Calculated properties

r²SCAN gives CaMnF6 (R-3, rhombohedral) (under uniaxial strain of -4.5% in the [0001] direction, other dimensions fixed) a frequency of the lowest Γ-point optical mode (negative values denote imaginary frequencies) of 122.3 cm⁻¹.
GGA-PBEsol predicts that Ta4Cr3 (I4/mmm, tetragonal) (using the Ta4Mo3 cell parameters) has a frequency of the lowest Γ-point optical mode (negative values denote imaginary frequencies) of 30.14 cm⁻¹.